Calculations on orthorhombic C1 Fe1 Y2 (Immm) ((001)-plane biaxial strain: -1%) with DFT-PBEsol yield a mean atomic volume of 19.9 Å^3/atom.

With PET-OMat-S (machine-learned potential), we obtain for SbFeO3 (Pnma) (remark: not the ground state) a mean atomic volume of 12.1 Å^3/atom.